Computed values

According to PBE+U, Sr2VAl3O8 (P21) has a formation energy of -3.24 eV/atom.
According to r2SCAN+rVV10, cubic antiperovskite Ca3SnO has a formation energy of -1.84 eV/atom.
According to MACE-MPA-0 (machine-learned potential), BaZrO2Se (P4/mmm) has a formation energy of -2.56 eV/atom.
At the PBEsol level, NbVC (P3m1) (remark: doubtful: it includes the strain energy of another functional's geometry) shows a formation energy of -0.48 eV/atom.